Q: What does transition-state theory on r2SCAN+rVV10 give for the reaction Mo(PhEt)2 → C16H19Mo* + H* (by C-H scission, on the surface's metal atoms; Mo(PhEt)2 = bis(ethylbenzene)molybdenum) at a full inhibitor layer of pyridine (bound by pyridine → C5H4N* + ½ H2; 4.5 per nm²) on clean TiN (100) facet (10 Pa gas pressure, 1.78 nm² cell) (remark: not checked against measurements; its electronic state is in doubt; other bonds change too; the inhibitors move aside, over an unknown barrier; with estimated vibrations)?
A: The Arrhenius activation energy of the reaction from the adsorbed state at 250 °C is 2.49 eV, the log10(A / s⁻¹) for the reaction from the adsorbed state at 250 °C is 12.8, the decadic logarithm of the rate coefficient in s⁻¹ for reaction out of the adsorbed state at 250 °C is -11.2 and the log10 of the reverse rate constant in s⁻¹ at 250 °C is -4.2.